{"compound": "ZnO (zinc monoxide)", "system": "point defect Cr_Zn, charge +1, spin 3/2, about Cs symmetry, nucleus: Zn with 4 O at 1.95 to 1.99 Å, 3.32 Å from the atom with the most spin, mean of 2 alike", "method": "r2SCAN on HSE06 geometries", "remark": "the isotropic part lacks core polarization", "isotropic part of the zinc-67 hyperfine coupling [MHz]": 4.85, "axial hyperfine parameter b(⁶⁷Zn) (where A∥ = a + 2b) [MHz]": 0.23}
{"compound": "monoclinic InGaZnO4 (indium gallium zinc oxide)", "space_group": "P2/m", "system": "Zn_Ga–Li_Zn pair, Ga and Zn ordered in rows, charge -1, spin 1/2, about C1 symmetry, nucleus: Zn with 4 O at 1.97 to 1.99 Å, 1.97 Å from the atom with the most spin", "method": "hybrid DFT (HSE06)", "remark": "the isotropic part lacks core polarization", "isotropic part of the zinc-67 hyperfine coupling [MHz]": -19.0, "axial hyperfine parameter b(⁶⁷Zn) (where A∥ = a + 2b) [MHz]": -1.07}